First-principles data

BaLaZn4 (P6/mmm); HSE12; electronic DOS in a window of about ±0.4 eV centered on the Fermi energy 0.623 states/eV per atom
ordered Hg0.125Zn0.875S (P3m1); PBEsol (remark: without LO-TO splitting); highest optical phonon frequency at Γ 340 1/cm